B₂GaN₃ (space group Imm2), biaxially strained by -0.8% in the (001) plane; DFT (LDA); calculated smallest direct gap: 3.188 eV
KMoO₄ (space group I4₁/a); AM05; energy of formation: -1.69 eV/atom
S₅Se₂Zn₇ (space group I4̄m2); DFT (r2SCAN) (remark: doubtful: it includes the strain energy of another functional's geometry); energy of formation: -0.93 eV/atom
O₃SnSr (space group Pm3̄m), keeping the SrRuO₃ lattice; DFT (PBE); mean distance to the nearest neighbour: 2.148 Å; mean distance from the Sn site to its 6 nearest neighbours: 1.984 Å
Cs₂NbO₆Ta (space group P4/mmm); hybrid DFT (HSE06); calculated smallest direct gap: 2.473 eV
CuHgSBr (space group Pmma), +2% biaxial strain in the (100) plane; DFT (PBE); mean electron mass: 0.30 m_e
ordered Hf₀.₂₅Ti₀.₇₅O₂ (space group Immm); DFT (r2SCAN); volume: 10.9 Å³/atom
Pb3SnO4 (space group Pm), -1% biaxial strain in the (001) plane; DFT (LDA); energy relative to the unstrained cell: 1.531 meV/atom; mean in-plane stress, positive in tension: -1.426 GPa